DFT results

tetragonal RbScO2 (P4/nmm), under an applied pressure of 3 GPa; LDA (VWN) (remark: doubtful: it includes the strain energy of another functional's geometry); ΔH relative to P63/mmc: 93.87 meV/atom